| Compound | Symmetry | Theory | Result |
|---|---|---|---|
| Ti6FeGa2 | No. 189 | r²SCAN + spin-orbit coupling | orbital moments (spins along c, Fe) 0.014 μB; orbital moments (spins along a, Fe) 0.013 μB |
| Fe2Ni5Rh | No. 55 | r²SCAN + spin-orbit coupling | orbital moments (spins along a, Fe) 0.053 μB; orbital moments (spins along a, Rh) 0.040 μB; orbital moments (spins along b, Fe) 0.053 μB; orbital moments (spins along b, Rh) 0.040 μB |
| La3Ni2Pt7 | No. 166 | r²SCAN + spin-orbit coupling | orbital moments (spins along c, Ni) 0.022 μB; orbital moments (spins along a, Ni) 0.012 μB |
| WCo3 | I4/mmm | r²SCAN + spin-orbit coupling | orbital moments (spins along c, W) 0.023 μB; orbital moments (spins along a, W) 0.009 μB |
| TaMoMn4 | No. 216 | r²SCAN + spin-orbit coupling | orbital moments (spins along b, Mn) 0.004 μB; orbital moments (spins along c, Mn) 0.001 μB |
| Ti4CrRu3 | No. 123 | r²SCAN + spin-orbit coupling | orbital moments (spins along c, Cr) -0.009 μB; orbital moments (spins along a, Cr) -0.007 μB |
| Nb2FeNi3 | No. 194 | r²SCAN + spin-orbit coupling | orbital moments (spins along c, Ni) 0.028 μB; orbital moments (spins along a, Fe) 0.049 μB |
| CrMnB3 | No. 63 | r²SCAN + spin-orbit coupling | orbital moments (spins along c, Mn) 0.013 μB; orbital moments (spins along a, Cr) -0.010 μB; orbital moments (spins along a, Mn) 0.015 μB |
| TaCrB4 | No. 71 | r²SCAN + spin-orbit coupling | orbital moments (spins along [0 1 −0.85], Cr) 0.011 μB; orbital moments (spins along [0 1 0.77], Cr) 0.021 μB |
| TaCoIrZn | No. 216 | r²SCAN + spin-orbit coupling | orbital moments (spins along b, Ir) 0.031 μB; orbital moments (spins along a, Ir) 0.012 μB |
| TlFeW2O8 | No. 164 | r²SCAN + spin-orbit coupling | orbital moments (spins along [−0.10 −0.21 1], Fe) 0.004 μB |
| CrMnZn2 | Pm | r²SCAN + spin-orbit coupling | orbital moments (spins along [102], Cr) -0.016 μB; orbital moments (spins along [102], Mn) 0.009 μB; orbital moments (spins along b, Cr) -0.016 μB; orbital moments (spins along b, Mn) 0.008 μB |
| Mn2Pd9Ag | P4/mmm | r²SCAN + spin-orbit coupling | orbital moments (spins along c, Mn) 0.013 μB; orbital moments (spins along a, Mn) 0.014 μB |
| MnAs3 | No. 62 | r²SCAN + spin-orbit coupling | orbital moments (spins along a, Mn) 0.018 μB; orbital moments (spins along c, Mn) 0.017 μB |
| Na2Cr2TiSe6 | C2/m | r²SCAN + spin-orbit coupling | orbital moments (spins along [1 0 −0.47], Cr) 0.003 μB; orbital moments (spins along b, Cr) 0.001 μB |
| Mn6GaC | R-3 | r²SCAN + spin-orbit coupling | orbital moments (spins along c, Mn) 0.008 μB; orbital moments (spins along c, C) -0.002 μB; orbital moments (spins along [1 0.54 0], Mn) 0.010 μB; orbital moments (spins along [1 0.54 0], C) -0.002 μB |
| Cd3MnCl8 | No. 166 | r²SCAN + spin-orbit coupling | orbital moments (spins along [0.49 1 −0.44], Mn) 0.004 μB; orbital moments (spins along [1 0.01 0], Mn) 0.004 μB |
| CaMnO2 | No. 123 | r²SCAN + spin-orbit coupling | orbital moments (spins along a, Mn) 0.003 μB; orbital moments (spins along c, Mn) 0.003 μB |
| V2RhIr | No. 123 | r²SCAN + spin-orbit coupling | orbital moments (spins along c, V) 0.005 μB |
| Li5MoBr8 | No. 65 | r²SCAN + spin-orbit coupling | orbital moments (spins along [0.73 1 0], Mo) -0.012 μB; orbital moments (spins along [1 −0.37 0], Mo) -0.015 μB |
| Sr2FeO3Cl | No. 129 | r²SCAN + spin-orbit coupling | orbital moments (spins along c, Fe) 0.017 μB; orbital moments (spins along [110], Fe) 0.018 μB |
| VMn2Ni9 | No. 123 | r²SCAN + spin-orbit coupling | orbital moments (spins along c, Mn) 0.013 μB; orbital moments (spins along a, Mn) 0.013 μB |
| TiRuGa | No. 107 | r²SCAN + spin-orbit coupling | orbital moments (spins along c, Ti) -0.018 μB; orbital moments (spins along c, Ru) 0.017 μB; orbital moments (spins along a, Ru) 0.012 μB |
| Y2CoNi3As4 | No. 115 | r²SCAN + spin-orbit coupling | orbital moments (spins along c, Y) -0.003 μB; orbital moments (spins along a, Y) -0.004 μB |